Computed values

| Compound | System | Functional | Remark | Excess normal force per unit width per face along the 5.06 Å cell edge (positive in tension) [N/m] | Excess in-plane normal force per unit width per face perpendicular to the 5.06 Å cell edge (positive in tension) [N/m] | Magnitude of the shear component of the excess stress per face along the 5.06 Å axis [N/m] |
|---|---|---|---|---|---|---|
| a free-standing (001) film of 6 cation layers cut from polar orthorhombic (Pca21) ZrO2 | polar axis c, with 2 × (O replaced by NH) on each face per 27 Å² cell, faces named by its polarization as cut | r2SCAN+rVV10 | not checked against measurements; the film left that phase as it relaxed, and what it became depends on the search | -2.28 | 1.47 | 4.13 |